{"compound": "BaSrZrTaO₆", "space_group": "P4₂/mmc", "method": "DFT-r2SCAN", "formation energy [eV/atom]": -3.35}
{"compound": "Kr", "space_group": "Fm-3m", "system": "+3% biaxial strain in the (111) plane", "method": "DFT (LDA)", "calculated band gap [eV]": 6.76, "experimental value": "unstrained Kr (solid, Fm-3m): band gap = 11.7 eV (from Wannier series limit, n=2 and 3 lines, optical exciton series)"}
{"compound": "C11H8BrN3O", "space_group": "P-1", "method": "rev-vdW-DF2", "remark": "doubtful", "electron effective mass [m_e]": 3.33}
{"compound": "Hf₃S₂Te₄", "space_group": "P3m1", "method": "DFT (LDA)", "remark": "doubtful: it includes the strain energy of another functional's geometry", "formation energy [eV/atom]": -1.08}